Au1 Ba1 P1 Rh1 (P4/nmm, no. 129) by r²SCAN => wavelength (dip in reflectance) 400 nm, reflectance (dip in reflectance) 32 %
S3 Ta1 (P2₁/m, no. 11) by r2SCAN+rVV10 => wavelength (dip in reflectance) 400 nm, reflectance (dip in reflectance) 24 %
Pd1 Sn2 Sr1 Zn1 (P4/nmm, no. 129) by r²SCAN => wavelength (dip in reflectance) 560 nm, reflectance (dip in reflectance) 42 %
PdAg2Zn (P4/mmm) by r²SCAN => wavelength (dip in reflectance) 400 nm, reflectance (dip in reflectance) 52 %
Ba3 Sr1 Zn4 (P4/mmm, no. 123) by r²SCAN => wavelength (dip in reflectance) 660 nm, reflectance (dip in reflectance) 54 %
Ba1 Ca1 Ga1 Pt1 (Amm2, no. 38) by r²SCAN => wavelength (dip in reflectance) 670 nm, reflectance (dip in reflectance) 46 %
Cu4 Ga1 Sc5 (P4/mmm, no. 123) by r²SCAN => wavelength (dip in reflectance) 460 nm, reflectance (dip in reflectance) 35 %
Al7 Au3 Ce1 (R3̄c, no. 167) by r²SCAN => wavelength (dip in reflectance) 420 nm, reflectance (dip in reflectance) 54 %
Mg2 Sc1 Zn3 (P4/mmm, no. 123) by r²SCAN => wavelength (dip in reflectance) 450 nm, reflectance (dip in reflectance) 60 %
Bi1 Cu4 Sb3 Sr2 (P4̄m2, no. 115) by r²SCAN => wavelength (dip in reflectance) 670 nm, reflectance (dip in reflectance) 30 %
Ag1 Ca2 Cu1 (P2₁/m, no. 11) by r²SCAN => wavelength (dip in reflectance) 690 nm, reflectance (dip in reflectance) 65 %
Ir1 Se3 Sn1 (P2₁/m, no. 11) by r2SCAN+rVV10 => wavelength (dip in reflectance) 540 nm, reflectance (dip in reflectance) 39 %
Al1 Au1 Y1 Zn2 (Imm2, no. 44) by r²SCAN => wavelength (dip in reflectance) 410 nm, reflectance (dip in reflectance) 44 %
Bi3 Rh1 Sr1 (Pmn2₁, no. 31) by r2SCAN+rVV10 => wavelength (dip in reflectance) 520 nm, reflectance (dip in reflectance) 49 %
La2 Rh1 Te1 (R3̄m, no. 166) by r2SCAN+rVV10 => wavelength (dip in reflectance) 660 nm, reflectance (dip in reflectance) 31 %
Bi2 Sn1 Sr2 (P4/mbm, no. 127) by r2SCAN+rVV10 => wavelength (dip in reflectance) 690 nm, reflectance (dip in reflectance) 42 %
Mo6 Ti1 V2 (C2/m, no. 12) by r²SCAN => wavelength (dip in reflectance) 400 nm, reflectance (dip in reflectance) 54 %
In3 Pt1 Rh2 Y3 (P6̄2m, no. 189) by r²SCAN => wavelength (dip in reflectance) 620 nm, reflectance (dip in reflectance) 42 %
Mg1 Rh2 Zr1 (P4/mmm, no. 123) by r²SCAN => wavelength (dip in reflectance) 390 nm, reflectance (dip in reflectance) 44 %
Ga1 Rh3 V12 (Pmmm, no. 47) by r²SCAN => wavelength (dip in reflectance) 400 nm, reflectance (dip in reflectance) 56 %
Ba1 Ni1 Rh1 Sr1 (R3m, no. 160) by r2SCAN+rVV10 => wavelength (dip in reflectance) 600 nm, reflectance (dip in reflectance) 42 %
Ga1 La2 Ni4 P3 (P4̄m2, no. 115) by r²SCAN => wavelength (dip in reflectance) 640 nm, reflectance (dip in reflectance) 38 %
YPt3Zn2 (P6/mmm) by r²SCAN => wavelength (dip in reflectance) 630 nm, reflectance (dip in reflectance) 55 %
Ga2 Hf6 Rh1 (P6̄2m, no. 189) by r²SCAN => wavelength (dip in reflectance) 450 nm, reflectance (dip in reflectance) 49 %
Al4 Co1 Sc2 Si2 (I4/mmm, no. 139) by r²SCAN => wavelength (dip in reflectance) 470 nm, reflectance (dip in reflectance) 44 %
Au4 Sr3 (Immm, no. 71) by r²SCAN => wavelength (dip in reflectance) 550 nm, reflectance (dip in reflectance) 42 %
Cr5Pt3 (Cmmm) by r²SCAN => wavelength (dip in reflectance) 610 nm, reflectance (dip in reflectance) 52 %
Ti3NbSn2C2 (P3m1) by r²SCAN => wavelength (dip in reflectance) 610 nm, reflectance (dip in reflectance) 44 %
Al2 Ba3 Ge4 (C2/m, no. 12) by r²SCAN => wavelength (dip in reflectance) 430 nm, reflectance (dip in reflectance) 40 %
Co1 Ru1 (Pmma, no. 51) by r²SCAN => wavelength (dip in reflectance) 550 nm, reflectance (dip in reflectance) 69 %
Ga3 Mg1 Sn1 (Pmmn, no. 59) by r²SCAN => wavelength (dip in reflectance) 710 nm, reflectance (dip in reflectance) 78 %
Cu4 Si3 Sr2 Zn1 (P4̄m2, no. 115) by r²SCAN => wavelength (dip in reflectance) 400 nm, reflectance (dip in reflectance) 34 %